First-principles data

formula; symmetry; case; functional; remark; result
Ag2FeGeSe4; Pmn21; -; DFT-HSE06; not the ground state; V/N 25.3 Å³/atom
Pd3S; Cmcm; -; PET-MAD-S 1.6 (machine-learned potential); -; V/N 15.8 Å³/atom
Sn3Pb3Se2Te4; Cm; -; r2SCAN+rVV10; doubtful; m_h* (harmonic average over directions) 0.074 mₑ
Al3BAs4; R3m; -; rMGGAC; -; electron effective mass 0.16 mₑ
InB4N5; I-4; -; DFT-r2SCAN; -; "m_h* (harmonic average over directions) 0.891 mₑ; G_H 218.8 GPa; VRH Young's modulus 530.2 GPa; c11 571.7 GPa; c12 143.7 GPa"
Cs4Mg2Cd2Sb3As; Fmm2; at 1.5 GPa; PBE0-1/3; -; computed bandgap 1.96 eV
Ti8C2N3; C2/m; under 3 GPa pressure; DFT-HSE06; -; DOS within ~0.4 eV of E_F 0.370 states/eV per atom
Zn5Ir6Al; Immm; +2% [100] uniaxial strain, lateral dimensions fixed; DFT-r2SCAN; -; "average nearest-neighbour interatomic distance 2.591 Å; shortest center-to-vertex distance in the Ir coordination polyhedron 2.574 Å; maximum distance from Ir to its first-shell neighbors 2.642 Å"